Computed values

| crystal | symmetry | case | expt. | theory | remark | result |
|---|---|---|---|---|---|---|
| GaMn$_{2}$V$_{2}$ | #6 | - | - | DFT (r2SCAN) | - | formation energy from the elements -0.26 eV atom⁻¹ |
| Ag$_{3}$F$_{14}$Zr$_{2}$ | #2 | - | - | r2SCAN shifted to the HSE06 gap | - | RI (long-wavelength limit) 1.74; ion-clamped dielectric constant 3.04; refractive index at a wavelength of 589 nm 1.86; double refraction at long wavelengths 0.366; Δn(589 nm) 0.552; Abbe number 6.1 |
| BCa$_{2}$Rh$_{2}$ | #15 | - | - | DFT (r2SCAN) | - | unscreened free-electron (Drude) plasma energy 3.09 eV; lowest of the three principal unscreened plasma energies 2.43 eV; lowest bulk plasmon energy 11.08 eV; solar absorptance of an opaque sample 48 %; VLT (10 nm film) 31 %; width of the hyperbolic region 0.00 eV |
| C$_{8}$H$_{18}$N$_{2}$O$_{9}$ | #13 | - | - | r2SCAN+rVV10 | - | formation energy from the elements -0.70 eV atom⁻¹ |
| In$_{2}$Sc | #62 | - | - | DFT (r2SCAN) | - | unscreened free-electron (Drude) plasma energy 3.57 eV; lowest of the three principal unscreened plasma energies 2.98 eV; lowest bulk plasmon energy 12.37 eV; −Re(ε)/Im(ε) at a wavelength of 633 nm 0.05; solar absorptance of an opaque sample 38 %; VLT (10 nm film) 22 % |
| herderite (BeCaFO$_{4}$P) | - | - | - | DFT (r2SCAN) | - | valence-band separation E$_{v1}$ − E$_{v2}$ 0.00 eV |
| Ag2In6Sn | C2/m | - | - | DFT (r2SCAN) | - | computed bandgap energy 0.00 eV |
| BrNb$_{2}$Se$_{8}$ | #97 | - | - | r2SCAN+rVV10 | - | volume per atom 25.7 A^3/atom |
| C$_{6}$H$_{8}$N$_{2}$O$_{3}$ | #2 | - | - | r2SCAN+rVV10 | - | first-neighbor distance r(H–N) 1.01 Å; first-neighbor distance r(C–H) 1.08 Å; first-neighbor distance r(C–O) 1.22 Å; first-neighbor distance r(C–N) 1.32 Å; C–C nearest-neighbor distance 1.36 Å |
| Ba8Rh3Pt | R-3m | - | - | r2SCAN+rVV10 | - | mean ε2 over 800–2500 nm (interband only, no Drude term) 13 |
| Zr2Pd2In | P4/mbm | - | - | DFT (r2SCAN) | - | optical absorption per unit volume of a small spherical particle in water between 400 and 700 nm 14 μm²/μm³; optical absorption per unit volume of a small spherical particle in water between 700 and 1350 nm 4.6 μm²/μm³ |
| Ag$_{9}$Pd$_{3}$Sr | #12 | - | - | DFT (r2SCAN) | - | mean Bader charge on strontium atoms 1.46 e; mean Bader charge on palladium atoms -0.35 e; mean Bader charge on silver atoms -0.05 e |
| F$_{11}$FeSn$_{2}$ | #72 | - | - | r2SCAN+U | - | computed direct band gap 3.13 eV; computed E$_{g}$ (with SOC) 3.12 eV |
| MnO$_{8}$Se$_{2}$Zn | #119 | - | - | r2SCAN+U | - | electric field gradient V$_{zz}$ at Zn -0.56 ×10²¹ V/m²; electric field gradient asymmetry η at the zinc nucleus 0.00; absolute value of the nuclear quadrupole coupling constant of zinc 1.64 MHz; highest NQR transition frequency for Zn 0.492 MHz; electric field gradient V$_{zz}$ at Mn 0.02 ×10²¹ V/m²; electric field gradient asymmetry η at the manganese nucleus 0.33 |
| Ba$_{3}$BiO$_{9}$Zr$_{2}$ | #164 | - | - | DFT (r2SCAN) | - | number of electrons in occupied 4d states per Zr atom 1.8; centroid of the occupied Zr 4d PDOS (E$_{F}$ = 0) -4.41 eV; number of electrons in occupied 2p states per O atom 5.1; centroid of the occupied O 2p PDOS (E$_{F}$ = 0) -3.39 eV |
| Au$_{3}$Mg$_{2}$Pd$_{3}$ | #47 | - | - | DFT (r2SCAN) | - | R(450 nm) 58 %; R(550 nm) 61 %; R(633 nm) 64 %; R(650 nm) 65 % |
| Li2Cr2O7·2H2O | Cc | - | Li2Cr2O7(H2O)2 (phase not stated): density 2.34 g/cm³ (303 K) | DFT (r2SCAN) | - | energy above the convex hull 23 meV/atom; atomisation energy per atom 4.28 eV atom⁻¹; ρ 2.16 g/cc |
| AgCrIO$_{6}$ | #163 | - | - | DFT (r2SCAN) | - | average Bader volume per Ag atom 16.6 Å^3; average Bader volume per Cr atom 7.2 Å^3; average Bader volume per I atom 8.8 Å^3; average Bader volume per O atom 13.0 Å^3 |
| Nb11W5 | Pm-3m | - | - | DFT (r2SCAN) | - | imaginary dielectric function ε$_{2}$ (interband only) at 3 eV 21; imaginary dielectric function ε$_{2}$ (interband only) at 5 eV 24 |
| Al$_{12}$PdSc$_{3}$ | #123 | - | - | DFT (r2SCAN) | - | density of states at the Fermi level 0.28 per eV per atom |
| PbYSbI2 | P3m1 | - | - | r2SCAN+rVV10 shifted to the HSE06 gap | - | RI (long-wavelength limit) 2.93; ion-clamped dielectric constant 8.56; refractive index at a wavelength of 589 nm 3.44; double refraction at long wavelengths 0.059; Δn(589 nm) 0.197; direct absorption onset at α = 1 μm⁻¹ 2.54 eV |
| C15H15FN2OS | Cc | - | - | r2SCAN+rVV10 | - | mean Bader charge on carbon atoms 0.17 e; mean Bader charge on hydrogen atoms 0.12 e; mean Bader charge on oxygen atoms -1.26 e; mean Bader charge on nitrogen atoms -1.31 e; mean Bader charge on sulfur atoms 0.17 e; mean Bader charge on fluorine atoms -0.69 e |
| Zr3Ti4 | P63/m | - | - | DFT (r2SCAN) | - | width of the hyperbolic region 0.00 eV; mean ε2 over 800–2500 nm (interband only, no Drude term) 54 |
| Ba$_{4}$EuO$_{12}$Pt$_{3}$ | #12 | - | - | DFT (r2SCAN) | - | local magnetic moment on Eu 5.86 μ_B |
| Br$_{6}$CsMnTi | #5 | - | - | r2SCAN+U+rVV10 | - | conduction-band density-of-states effective mass 8.0 mₑ; effective density of states in the conduction band at room temperature 5.7e+20 cm⁻³; separation between the lowest conduction band and the next one of the same spin 0.06 eV; energy separation to the opposite-spin conduction band minimum 0.70 eV; hole eff. mass 6.7 mₑ; valence band DOS mass 7.2 mₑ |
| Fe3NiB2 | Fmm2 | - | - | DFT (r2SCAN) | metallic, and in good metals electrons carry most of the heat | bulk-to-shear modulus ratio 1.74; longitudinal elastic wave velocity (v$_{l}$) 7.58 km/s; transverse acoustic velocity 4.33 km/s; average acoustic velocity 4.81 km/s; θ$_{Debye}$ 688 K; minimum lattice thermal conductivity 2.1 W m⁻¹ K⁻¹ |
| B$_{2}$O$_{4}$Sr | #66 | - | - | DFT (r2SCAN) | - | first-neighbor distance r(B–O) 1.47 Å; first-neighbor distance r(Sr–O) 2.61 Å |
| K3BiSc2Se6 | C2/m | - | - | hybrid DFT (HSE06) | - | computed bandgap energy 2.89 eV |
| AgZr$_{8}$ | #139 | - | - | DFT (r2SCAN) | - | number of electrons in occupied 4d states per Zr atom 3.1; centroid of the occupied Zr 4d PDOS (E$_{F}$ = 0) -1.32 eV; number of electrons in occupied 4d states per Ag atom 9.7; centroid of the occupied Ag 4d PDOS (E$_{F}$ = 0) -5.27 eV |
| Ca$_{8}$Pt$_{2}$Si | #8 | - | - | DFT (r2SCAN) | - | maximum ρλ over the transport axes 104 ×10⁻¹⁶ Ω m² |
| ZnSnO2 | C2/m | 119Sn Mössbauer spectrum | - | DFT (r2SCAN) | - | average isomer shift relative to CaSnO$_{3}$ or SnO$_{2}$ 2.77 mm/s |
| Br$_{6}$K$_{2}$PbSn | #146 | - | - | r2SCAN+rVV10 | - | computed direct band gap 2.30 eV; computed E$_{g}$ (with SOC) 1.53 eV |